{"formula": "tetragonal AlCu₃", "sg": "P4/mmm", "xc": "TM", "DOS near EF (about ±0.2 eV) [states/eV per atom]": 0.304, "mean magnitude of the group velocity on the Fermi surface [10⁵ m/s]": 9.891}
{"formula": "monoclinic Ni₃Sn₄", "sg": "C2/m", "xc": "BLYP", "DOS near EF (about ±0.2 eV) [states/eV per atom]": 0.426}
{"formula": "L12 YAl₃", "xc": "HSEsol", "DOS near EF (about ±0.2 eV) [states/eV per atom]": 0.247, "mean magnitude of the group velocity on the Fermi surface [10⁵ m/s]": 9.813}
{"formula": "tetragonal ScZrBi", "sg": "I4/mmm", "xc": "WC", "DOS near EF (about ±0.2 eV) [states/eV per atom]": 1.028}
{"formula": "rhombohedral Zr₃N₂", "sg": "R3̄c", "xc": "r2SCAN+D3(BJ)", "DOS near EF (about ±0.2 eV) [states/eV per atom]": 0.415}
{"formula": "tetragonal MoRhPt₂Al₄", "sg": "P4mm", "xc": "optB86b-vdW", "DOS near EF (about ±0.2 eV) [states/eV per atom]": 0.603}
{"formula": "orthorhombic NaO₈", "sg": "F222", "xc": "DFT-PBEsol", "DOS near EF (about ±0.2 eV) [states/eV per atom]": 0.360}
{"formula": "monoclinic Hf₃S₄Te₂", "sg": "C2/m", "case": "biaxially strained by -1% in the (100) plane", "xc": "r2SCAN+D3(BJ)", "DOS near EF (about ±0.2 eV) [states/eV per atom]": 0.118, "energy relative to the unstrained structure [meV per atom]": 1.118, "mean in-plane normal stress in the tension-positive convention [GPa]": -0.595}
{"formula": "cubic AlRhPdZn", "sg": "F4̄3m", "xc": "SCAN+rVV10", "DOS near EF (about ±0.2 eV) [states/eV per atom]": 0.394, "mean magnitude of the group velocity on the Fermi surface [10⁵ m/s]": 5.632}
{"formula": "rhombohedral V₂CuC", "sg": "R3m", "case": "at the lattice parameters of V₂RhC", "xc": "DFT-HSE06", "DOS near EF (about ±0.2 eV) [states/eV per atom]": 0.647, "mean magnitude of the group velocity on the Fermi surface [10⁵ m/s]": 3.368}
{"formula": "orthorhombic FeRuB₂", "sg": "Imm2", "xc": "DFT-HSE06", "DOS near EF (about ±0.2 eV) [states/eV per atom]": 0.272, "mean magnitude of the group velocity on the Fermi surface [10⁵ m/s]": 4.674}
{"formula": "rhombohedral KSmSe₂", "sg": "R3̄m", "case": "at 1.5 gigapascals", "xc": "SCAN+rVV10", "DOS near EF (about ±0.2 eV) [states/eV per atom]": 0.578, "mean magnitude of the group velocity on the Fermi surface [10⁵ m/s]": 0.852, "spin polarization near EF [%]": 100, "maximum site-projected spin moment [μ_B]": 5.082}
{"formula": "trigonal Ni₂AuSn₂", "sg": "P3m1", "case": "at 12 gigapascals", "xc": "DFT-r2SCAN", "DOS near EF (about ±0.2 eV) [states/eV per atom]": 0.349}
{"formula": "rhombohedral Ca₂LaO₂", "sg": "R3̄m", "xc": "HSE12", "DOS near EF (about ±0.2 eV) [states/eV per atom]": 0.306}
{"formula": "tetragonal ScAg₂Sb", "sg": "P4/mmm", "xc": "DFT-r2SCAN", "DOS near EF (about ±0.2 eV) [states/eV per atom]": 0.294, "mean magnitude of the group velocity on the Fermi surface [10⁵ m/s]": 5.593, "ħω_p (directional average) [eV]": 3.925, "ab-plane unscreened plasma frequency [eV]": 4.449, "ωp ∥ c [eV]": 2.577, "(ρλ)_avg over directions [10⁻¹⁶ Ω m²]": 22.39}
{"formula": "tetragonal YSc₂Rh₃", "sg": "P4/mmm", "xc": "DFT-r2SCAN", "remark": "doubtful", "DOS near EF (about ±0.2 eV) [states/eV per atom]": 0.326}
{"formula": "trigonal CoPdNi₄", "sg": "P3m1", "case": "+2.4% axial strain in the [112̄0] direction", "xc": "r2SCAN+rVV10", "DOS near EF (about ±0.2 eV) [states/eV per atom]": 1.153, "spin polarization near EF [%]": -73.14, "maximum site-projected spin moment [μ_B]": 2.030}
{"formula": "tetragonal Si₂C", "sg": "I4̄m2", "case": "at the lattice parameters of Ge₂C", "xc": "SG4", "DOS near EF (about ±0.2 eV) [states/eV per atom]": 0.125}
{"formula": "Zr2IrCo3", "sg": "R-3m", "xc": "r2SCAN+rVV10", "DOS near EF (about ±0.2 eV) [states/eV per atom]": 1.121}
{"formula": "trigonal In₃AlPSb₃", "sg": "P3m1", "xc": "optB86b-vdW", "DOS near EF (about ±0.2 eV) [states/eV per atom]": 0.060}
{"formula": "HfAu2Cu", "sg": "P4/mmm", "case": "on the lattice of TaAu2Cu", "xc": "DFT-HSE06", "DOS near EF (about ±0.2 eV) [states/eV per atom]": 0.433}
{"formula": "WRh2Al", "sg": "I4/mmm", "xc": "DFT-PBEsol", "DOS near EF (about ±0.2 eV) [states/eV per atom]": 0.885, "mean magnitude of the group velocity on the Fermi surface [10⁵ m/s]": 2.906, "G_Hill [GPa]": 84.42, "VRH-averaged elastic modulus E [GPa]": 228.5, "second-order elastic constant C11 [GPa]": 321.3, "second-order elastic constant C12 [GPa]": 231.9}
{"formula": "hexagonal Zr₃CuAl₃Si₂", "sg": "P6̄2m", "xc": "DFT-r2SCAN", "remark": "doubtful: the average over energy may be far from the value at the Fermi level itself, and can even change the other way", "DOS near EF (about ±0.2 eV) [states/eV per atom]": 0.321}
{"formula": "orthorhombic CoNi₄", "sg": "Immm", "xc": "SOGGA", "DOS near EF (about ±0.2 eV) [states/eV per atom]": 1.301, "spin polarization near EF [%]": -75.22, "maximum site-projected spin moment [μ_B]": 1.710}
{"formula": "Y3PdAg2", "sg": "P4/mmm", "case": "on the lattice of Y3PdZn2", "xc": "DFT-PBEsol", "DOS near EF (about ±0.2 eV) [states/eV per atom]": 0.736}
{"formula": "hexagonal GeSe₂", "sg": "P6₃mc", "case": "under biaxial strain of -4.5% in the (0001) plane, other dimensions fixed", "xc": "r2SCAN+rVV10", "DOS near EF (about ±0.2 eV) [states/eV per atom]": 0.215, "energy relative to the unstrained structure [meV per atom]": 57.29, "mean in-plane normal stress in the tension-positive convention [GPa]": -9.862}
{"formula": "rhombohedral Ti₂W₃", "sg": "R3̄m", "xc": "r2SCAN+rVV10", "DOS near EF (about ±0.2 eV) [states/eV per atom]": 1.064}
{"formula": "BaLaNi2P2", "sg": "P-3m1", "xc": "DFT-PBEsol", "DOS near EF (about ±0.2 eV) [states/eV per atom]": 0.407, "G_Hill [GPa]": 44.89, "VRH-averaged elastic modulus E [GPa]": 116.3, "second-order elastic constant C11 [GPa]": 165.2, "second-order elastic constant C12 [GPa]": 75.57, "second-order elastic constant C13 [GPa]": 56.64}
{"formula": "AlTaPt2", "sg": "Pmm2", "xc": "DFT-r2SCAN", "DOS near EF (about ±0.2 eV) [states/eV per atom]": 0.382, "mean magnitude of the group velocity on the Fermi surface [10⁵ m/s]": 5.323, "ħω_p (directional average) [eV]": 4.551, "(ρλ)_avg over directions [10⁻¹⁶ Ω m²]": 14.91}
{"formula": "tetragonal V₂Ru₃Zn", "sg": "P4/mmm", "case": "-1.6% axial strain in the [001] direction", "xc": "HSE12", "remark": "doubtful: the k-mesh, or the interpolation on it, may be too coarse", "DOS near EF (about ±0.2 eV) [states/eV per atom]": 0.277}
{"formula": "hexagonal Ru₅Al", "sg": "P6̄2m", "case": "at the lattice parameters of Cu₅Al", "xc": "DFT-HSE06", "DOS near EF (about ±0.2 eV) [states/eV per atom]": 0.838}
{"formula": "rhombohedral Cd₂Fe₃Si", "sg": "R3̄m", "case": "biaxially strained by +1.6% in the (0001) plane", "xc": "DFT-HSE06", "DOS near EF (about ±0.2 eV) [states/eV per atom]": 0.266, "spin polarization near EF [%]": -44.81, "maximum site-projected spin moment [μ_B]": 3.016, "mean in-plane normal stress in the tension-positive convention [GPa]": 3.439}